Calculations on MoSTe [R3m] ((0001) plane strained biaxially by -1.6%) with r²SCAN+D3(BJ) yield a strain energy Es of 7.636 meV atom⁻¹ and a direction-averaged in-plane stress σip (positive for tension) of -3.553 GPa.
Calculations on Ni3PtSi4 [Pm] ((001) plane strained biaxially by -2.4%) with PET-OMat-S (machine-learned potential) yield a volume of 12.7 Å³ per atom.